(O2)_i in amorphous In–Ga–Zn–O (In:Ga:Zn = 1:3:6), void-adjacent site average / HISS (remark: a learned potential made the glass; not checked against measurements, and a related check on crystals missed) / transition level below conduction band (0/-2) 1.16 eV / transition level below conduction band (0/-1) 1.17 eV / transition level below conduction band (-1/-2) 1.14 eV
C2H5* dissociation to CH3* + CH2* on RuAl(100)-Al / rev-vdW-DF2 (remark: not checked against measurements) / reaction energy (each species adsorbed separately) 0.43 eV
formation of Mo* and Cl* from MoCl* on the Mo(321) surface with Si preadsorbed at an areal density of 16.2 nm⁻², surface cell area 1.11 nm² / r2SCAN+rVV10//rev-vdW-DF2 (remark: the same calculation in rev-vdW-DF2 missed its lab check on clean surfaces' barriers; the surface itself rearranges; the layer rearranges into a higher form than its reference, and a lower one may exist) / reverse activation barrier from the separately adsorbed products 0.31 eV
antipolar orthorhombic (Pbca) HfO2 with Si on 6.25% of the cation sites, clamped to the polar phase's (001) plane at -2% biaxial strain, in its own lowest orientation, one quasi-random Hf30Si2O64 cell / r2SCAN+rVV10 / effective coordination number of Si 4.7 / mean bond length of Si 1.760 Å / effective coordination number of Hf 6.8 / mean bond length of Hf 2.121 Å / effective coordination number of O 3.2 / mean bond length of O 2.079 Å